Simulation summary

With DFT (r2SCAN), we obtain for Zr2AgSi [I4/mcm] a formation energy of -0.4 eV per atom.
With r2SCAN+rVV10, we obtain for rhombohedral As₇Te₇Cl₆F (011̄5) [R3, No. 146] a surface energy of 0.3 J/m².
With DFT (r2SCAN), we obtain for trigonal PtAgC [P3̄, No. 147] a volume of 14 Å³ per atom.
Calculations on orthorhombic Zr₂As₂Te [Pnma, No. 62] with r2SCAN+rVV10 yield a volume of 22 Å³ per atom.
Calculations on Lu4FeSbO10 [Pm] with r2SCAN+U yield a shear modulus of 87 GPa and a Young's modulus of 222 GPa.
Calculations on monoclinic BaCr₂Te₄ [C2/m, No. 12] with DFT (r2SCAN) (remark: the magnetic order is undecided) yield a magnetic moment of 0.9 μB per atom.
Calculations on tetragonal Cu₃SiTe [I4/mmm, No. 139] with r2SCAN+rVV10 yield a formation energy of 0.0 eV per atom.
With hybrid DFT (HSE06), we obtain for BeB2O4 [Pmn21] a theoretical band gap of 9.7 eV.
Calculations on trigonal Mg₂V₃Mo₆N₁₂ (0001) [P3̄1m, No. 162] with DFT (PBEsol) yield a surface energy of 1.8 J/m².
Calculations on triclinic Au₂O₃Se₃S [P1, No. 1] with r2SCAN+rVV10 yield a formation energy of -0.6 eV per atom.
Calculations on monoclinic SmAgUO₅ [Cc, No. 9] with DFT (r2SCAN) yield a formation energy of -2.9 eV per atom.
Calculations on orthorhombic MoCoPt₂ [Cmcm, No. 63] with DFT (r2SCAN) yield a volume of 14 Å³ per atom.
With r2SCAN+rVV10, we obtain for tetragonal SnIr₂O₇ [P4₂/mmc, No. 131] a formation energy of -0.9 eV per atom.
Calculations on monoclinic Ga₂TeSe₂ [Cc, No. 9] with r2SCAN+rVV10 yield a shear modulus of 24 GPa and a Young's modulus of 59 GPa.
Calculations on orthorhombic PbTiSe₃ [Pnma, No. 62] with r2SCAN+rVV10 yield a bulk modulus of 35 GPa.
With hybrid DFT (HSE06), we obtain for triclinic MoGeSiP₆ [P1, No. 1] a theoretical least direct gap of 0.88 eV.
Calculations on monoclinic bismuth disulfide [C2/m, No. 12] with r2SCAN+rVV10 yield a theoretical least direct gap of 1.54 eV.
With DFT (r2SCAN), we obtain for monoclinic Ga₇Ge₂ [C2/m, No. 12] a volume of 21 Å³ per atom.
Calculations on monoclinic La₂AlSe₅ [Cm, No. 8] with r2SCAN+rVV10 yield a volume of 27 Å³ per atom.
With PBEsol+DMFT at 600 K with a fixed double counting, we obtain for tetragonal CoNi₄Rh₆Be₄Al [P4/mmm, No. 123] (double counting: fixed, kelvin: 600) a magnetic ions' share of the states at the poorer edge of the gap by DMFT, taken as 0 if there is no gap or a wide band sets it of 0.00 %.
Calculations on triclinic La₂AlWN₅ [P1̄, No. 2] with DFT (r2SCAN) yield a magnetic moment of 0.0 μB per atom.
In experiments on Gd3Al5O12 (Ia-3d), the optical gap is 5.87 eV (garnet, UV/vis absorption). Calculations on cubic GAG [Ia3̄d, No. 230] with hybrid DFT (HSE06) yield a theoretical least direct gap of 5.99 eV.
Calculations on monoclinic BaMoAgP₃ [P2₁/m, No. 11] with DFT (r2SCAN) yield a magnetic moment of 0.0 μB per atom.
With DFT (PBEsol), we obtain for cubic Mn₂MoIn [Fm3̄m, No. 225] a volume of 14 Å³ per atom.
Calculations on monoclinic BaMn₂N₂ [C2/c, No. 15] with DFT (r2SCAN) yield a density of 6.11 g/cm³, an energy above competing phases of 4 meV/atom and a cohesive energy of 4.29 eV/atom.
Calculations on tetragonal Ag₃SbS₄ [I4̄2m, No. 121] with r2SCAN+rVV10 yield a magnetic moment of 0.0 μB per atom.
With r2SCAN+rVV10, we obtain for rhombohedral Sr₁₂Pb₄Po₃Te₁₃ [R3m, No. 160] a volume of 37 Å³ per atom.
Calculations on orthorhombic Zr₂ReB₃ [Cmcm, No. 63] with DFT (r2SCAN) yield a density of 9.29 g/cm³, an energy above competing phases of 102 meV/atom, a cohesive energy of 7.05 eV/atom and a states at Fermi level of 0.18 per eV per atom.
With DFT (r2SCAN), we obtain for triclinic W₃Ni [P1̄, No. 2] a formation energy of 0.0 eV per atom.
Calculations on K4PbO3(O2) [P-1] (start: HSE06) with G0W0@HSE06 yield a least direct gap by G0W0 from HSE06 of 3.99 eV and an excess of the least direct gap over the band gap by G0W0 from HSE06 of 0.01 eV.
With DFT (r2SCAN), we obtain for monoclinic K₂SrTc₂O₅F₂ [P2₁/m, No. 11] a shear modulus of 28 GPa and a Young's modulus of 72 GPa.
Calculations on monoclinic TbInZrS₅ [C2/m, No. 12] with r2SCAN+rVV10 yield a volume of 22 Å³ per atom.